Computed values

a dielectric-dependent hybrid with spin–orbit coupling run on Sr0.5Pb0.5SnO3/LaAl0.5Sc0.5O3 on GdScO3(001) (remark: this method failed a lab check: barrier for electrons) finished: barrier height for electrons going from Sr0.5Pb0.5SnO3 to LaAl0.5Sc0.5O3 = 2.484 eV
r2SCAN+rVV10 run on NiSb2(010) (Pnnm) deposited on Gd3NbO7(100) (Cmcm) finished: minimum atom–atom distance between film and substrate = 2.07 Å
r2SCAN+rVV10 with HSE06 band edges run on F-43m BeTe(110) on P-4m2 AlInAs2(100) [zincblende (110)], fit 3 (remark: this method missed its lab check) finished: barrier height for holes going from BeTe to AlInAs2 = -0.34 eV, barrier height for electrons going from AlInAs2 to BeTe = 0.64 eV
r2SCAN meta-GGA run on a-Ge0.9Ga0.1O1.95/ML WSe2 heterojunction (remark: a learned potential made the glass; this method failed its lab check) finished: dielectric film density = 3.535 g/cm^3, high-frequency dielectric constant of the insulator = 2.541